Calculated properties

Ir(1,5-cyclooctadiene)* + O* → Ir(cyclo[CH2CH2CHCHCH2CHCHCH])* + OH* on the Ir(100) surface (cod: 1,5-cyclooctadiene) was studied in harmonic transition-state theory on r2SCAN+rVV10//rev-vdW-DF2 (remark: the same calculation in rev-vdW-DF2 missed its lab check on barriers), where its log10(k_f/s⁻¹) at 200 °C, per site at unit coverages equals 2.7, its log10(k_f/s⁻¹) at 300 °C, per site at unit coverages equals 4.5, its log10(k_f/s⁻¹) at 400 °C, per site at unit coverages equals 5.8 and its base-10 logarithm of the per-site reverse rate constant in s⁻¹ at 300 °C and unit coverages equals 2.8. Within harmonic transition-state theory on rev-vdW-DF2, the dissociation step *Mo(CH2CHCH2)(CO)2 → *Mo(CO)2 + *CH2CHCH2 on the (111) facet of Mo (remark: this method missed its lab check on barriers; the barrier may be far too high, as the path may not begin at the reactant's lowest pose) is found to have a log10(k_f/s⁻¹) at 200 °C of 6.6, a log10(k_f/s⁻¹) at 300 °C of 8.0, a log10(k_f/s⁻¹) at 400 °C of 8.9 and a base-10 logarithm of the per-site reverse rate constant in s⁻¹ at 300 °C and unit coverages of 10.4. the reaction Ti(N(CH3)2)2Cl2* → Ti(N(CH3)2)2Cl* + Cl* on Al-terminated Al3Ti(110) precovered with 17.1 H per nm² (1.4 nm² cell) was studied in harmonic transition-state theory on RPBE//rev-vdW-DF2 (remark: the layer rearranges into a higher form than its reference, and a lower one may exist; the barrier may be far too high, as the path may not begin at the reactant's lowest pose; the search may have missed a lower arrangement of the layer; may be too fast, as any rise to the separated fragments isn't counted; the reactant is unbound in this method, so this means little), where its log10(k_f/s⁻¹) at 200 °C equals 13.0, its log10(k_f/s⁻¹) at 300 °C equals 13.1 and its log10(k_f/s⁻¹) at 400 °C equals 13.1. Within harmonic transition-state theory on optB88-vdW//rev-vdW-DF2, H–I bond cleavage in adsorbed HI, leaving H* and I*, on CoSi2(110) with mixed Co/Si termination (remark: the same calculation in rev-vdW-DF2 missed its lab check on barriers) is found to have a log10(k_f/s⁻¹) at 200 °C of 11.7, a log10(k_f/s⁻¹) at 300 °C of 11.9, a log10(k_f/s⁻¹) at 400 °C of 12.0, a base-10 logarithm of the per-site reverse rate constant in s⁻¹ at 300 °C and unit coverages of 2.6 and a log10 of the probability of reaction per surface impingement from the gas at 300 °C of 0.0. the reaction Al(CH3)* → Al* + CH3* on Al/Rh-terminated RhAl(110) precovered with 5.9 P per nm² (1.01 nm² cell) was studied in harmonic transition-state theory on optB88-vdW//rev-vdW-DF2 (remark: the same calculation in rev-vdW-DF2 missed its lab check on clean surfaces' barriers; the surface itself rearranges; the barrier may be too low, as DFT didn't follow the whole path), where its log10(k_f/s⁻¹) at 200 °C equals -2.2, its log10(k_f/s⁻¹) at 300 °C equals 0.3, its log10(k_f/s⁻¹) at 400 °C equals 2.1 and its base-10 logarithm of the per-site reverse rate constant in s⁻¹ at 300 °C and unit coverages equals 3.0. the reaction Cu(Me-amd)* → Cu(CH3NC(CH3)NCH2)* + H* on Al-terminated θ-CuAl2(001) precovered with 6.2 C2H5 per nm² (1.46 nm² cell, Me-amd: N,N'-dimethylacetamidinate) was studied in harmonic transition-state theory on optB88-vdW//rev-vdW-DF2 (remark: the same calculation in rev-vdW-DF2 missed its lab check on clean surfaces' barriers; the surface itself rearranges; the layer rearranges into a higher form than its reference, and a lower one may exist; the layer has a lower arrangement that the search missed; may be too fast, as any rise to the separated fragments isn't counted), where its log10(k_f/s⁻¹) at 200 °C equals -3.3, its log10(k_f/s⁻¹) at 300 °C equals -0.5 and its log10(k_f/s⁻¹) at 400 °C equals 1.5. Within harmonic transition-state theory on r2SCAN+rVV10//rev-vdW-DF2, the reaction RuO(cymene)* → Ru(cymene)* + O* on Ru(10-11) (cymene: p-cymene) (remark: the same calculation in rev-vdW-DF2 missed its lab check on barriers; an adsorbate's ring lies on the surface, and has nearly left its metal) is found to have a log10(k_f/s⁻¹) at 200 °C of 8.7, a log10(k_f/s⁻¹) at 300 °C of 9.5 and a log10(k_f/s⁻¹) at 400 °C of 10.0. Within harmonic transition-state theory on RPBE//rev-vdW-DF2, the reaction Rh(CH2CHCHCH2)(Cp)* → Rh(CH2CHCCH2)(Cp)* + H* on Rh(111) precovered with 10.2 O per nm² (1.57 nm² cell) (remark: an adsorbate's ring lies on the surface, and has nearly left its metal; may be too fast, as any rise to the separated fragments isn't counted; the reactant is unbound in this method, so this means little) is found to have a log10(k_f/s⁻¹) at 200 °C of 13.0, a log10(k_f/s⁻¹) at 300 °C of 13.1 and a log10(k_f/s⁻¹) at 400 °C of 13.1. Within harmonic transition-state theory on r2SCAN+rVV10//rev-vdW-DF2, the reaction Ni(dmap)2* → Ni(dmap)* + dmap* on Al/Ni-terminated NiAl(110) precovered with 1.8 CH3CH(CH2)CH3 per nm² (1.64 nm² cell, dmap: 1-dimethylamino-2-propoxide) (remark: the same calculation in rev-vdW-DF2 missed its lab check on clean surfaces' barriers; the path may rise further; only an estimate, as no saddle converged; may be too fast, as any rise to the separated fragments isn't counted; DFT didn't follow the whole path) is found to have a log10(k_f/s⁻¹) at 200 °C of 11.3, a log10(k_f/s⁻¹) at 300 °C of 11.7 and a log10(k_f/s⁻¹) at 400 °C of 11.9. the reaction Si2Cl6* → SiCl2SiCl3* + Cl* on Ni/Si-terminated NiSi(111) precovered with 1.3 iPr-amd per nm² (1.54 nm² cell, iPr-amd: N,N'-diisopropylacetamidinate) was studied in harmonic transition-state theory on r2SCAN+rVV10//rev-vdW-DF2 (remark: the same calculation in rev-vdW-DF2 missed its lab check on clean surfaces' barriers; may be too fast, as any rise to the separated fragments isn't counted), where its log10(k_f/s⁻¹) at 200 °C equals 7.3, its log10(k_f/s⁻¹) at 300 °C equals 8.4, its log10(k_f/s⁻¹) at 400 °C equals 9.1 and its log10(s_r) at 300 °C, with s_r the reactive sticking coefficient without blocking by the layer equals -3.3. the reaction Ti(N(CH3)2)3(Cp)* → Ti(cyclo[CCHCHCHCH])(N(CH3)2)3* + H* on Si-terminated C54-TiSi2(111) precovered with 8.8 Si per nm² (1.82 nm² cell) was studied in harmonic transition-state theory on rev-vdW-DF2 (remark: this method missed its lab check on clean surfaces' barriers; the search may have missed a lower arrangement of the layer; the barrier may be too low, as DFT didn't follow the whole path; may be too fast, as any rise to the separated fragments isn't counted), where its log10(k_f/s⁻¹) at 200 °C equals 2.8, its log10(k_f/s⁻¹) at 300 °C equals 4.5, its log10(k_f/s⁻¹) at 400 °C equals 5.8 and its log10 of the probability of reaction per surface impingement from the gas at 300 °C equals -3.9. the reaction Al(dmap)Cl* → Al(dmap)* + Cl* on Al/Cu-terminated η2-CuAl(001) (axes b < c < a) (dmap: 1-dimethylamino-2-propoxide) was studied in harmonic transition-state theory on r2SCAN+rVV10//rev-vdW-DF2 (remark: the same calculation in rev-vdW-DF2 missed its lab check on barriers; the saddle has no imaginary mode on a rigid slab), where its log10(k_f/s⁻¹) at 200 °C equals 7.2, its log10(k_f/s⁻¹) at 300 °C equals 8.1, its log10(k_f/s⁻¹) at 400 °C equals 8.7 and its base-10 logarithm of the per-site reverse rate constant in s⁻¹ at 300 °C and unit coverages equals 9.0. Within harmonic transition-state theory on optB88-vdW//rev-vdW-DF2, SiH3SiH2SiH2* → SiH3SiH2* + SiH2* on the Si-terminated HfSi(210) surface (b < c < a) (remark: the same calculation in rev-vdW-DF2 missed its lab check on barriers; an adsorbate has partly split; the saddle has no imaginary mode on a rigid slab) is found to have a log10(k_f/s⁻¹) at 200 °C of 10.5, a log10(k_f/s⁻¹) at 300 °C of 11.0, a log10(k_f/s⁻¹) at 400 °C of 11.3 and a base-10 logarithm of the per-site reverse rate constant in s⁻¹ at 300 °C and unit coverages of 8.5. Within harmonic transition-state theory on optB88-vdW//rev-vdW-DF2, the decomposition of MoF2* into MoF* and F* over the Mo/Si-terminated (110) facet of MoSi2 in its tetragonal phase (remark: the same calculation in rev-vdW-DF2 missed its lab check on barriers) is found to have a log10(k_f/s⁻¹) at 200 °C of 5.1, a log10(k_f/s⁻¹) at 300 °C of 6.5, a log10(k_f/s⁻¹) at 400 °C of 7.5 and a base-10 logarithm of the per-site reverse rate constant in s⁻¹ at 300 °C and unit coverages of 8.6. Within harmonic transition-state theory on RPBE//rev-vdW-DF2, the reaction (Cp)* → cyclo[CCHCHCHCH]* + H* on Si-terminated PtSi(011) (axes b < a < c) precovered with 15.8 Si per nm² (1.58 nm² cell) (remark: the surface itself rearranges; the layer rearranges into a higher form than its reference, and a lower one may exist; an adsorbed state may be short-lived; the search may have missed a lower arrangement of the layer) is found to have a log10(k_f/s⁻¹) at 200 °C of 2.5, a log10(k_f/s⁻¹) at 300 °C of 4.7 and a log10(k_f/s⁻¹) at 400 °C of 6.3. Within harmonic transition-state theory on r2SCAN+rVV10//rev-vdW-DF2, the splitting of surface-bound Si2H6 into adsorbed SiH3SiH2 and one hydrogen adatom on the silicon-terminated (110) face of Mo3Si precovered with 7.4 bromine atoms per square nanometer (1.35 nm² cell) (remark: the same calculation in rev-vdW-DF2 missed its lab check on clean surfaces' barriers; the layer rearranges into a higher form than its reference, and a lower one may exist) is found to have a log10(k_f/s⁻¹) at 200 °C of 2.0, a log10(k_f/s⁻¹) at 300 °C of 3.6, a log10(k_f/s⁻¹) at 400 °C of 4.7 and a log10(s_r) at 300 °C, with s_r the reactive sticking coefficient without blocking by the layer of -9.0.